Within HSE06+D3, triclinic C₆Al₂Cl₁₀N₂S₄ (P1̄) is found to have a calculated direct band gap of 1.514 eV and a m_h* (harmonic average over directions) of 3.494 m_0.
Within DFT-PBEsol, orthorhombic Ni₃Na₂O₄ (Immm) is found to have a calculated direct band gap of 0.163 eV.
chalcopyrite CuBSe2 (I-42d) (+1% biaxial strain in the (100) plane) was studied in r2SCANh, where its calculated direct band gap equals 2.386 eV and its median of the optical transition energies equals 5.732 eV.
Within DD-r2SCANH, hexagonal PdBaO₃ (P6₃/mmc) is found to have a calculated direct band gap of 4.003 eV.
Within DFT-PBEsol, trigonal Ge₂CdS₂Te (P3̄m1) is found to have a calculated direct band gap of 1.020 eV.
Within hybrid DFT (HSE06), monoclinic InCd₂AuSe₄ (Cm) is found to have a calculated direct band gap of 0.340 eV.
monoclinic SiSSe (P2₁/c) (+2% uniaxial strain along [001]) was studied in LC-ωPBE, where its calculated direct band gap equals 8.982 eV and its median of the optical transition energies equals 13.12 eV.
monoclinic C₂₀H₂₈Cl₂O₄ (P2₁/c) was studied in DD-r2SCANH, where its calculated direct band gap equals 6.888 eV.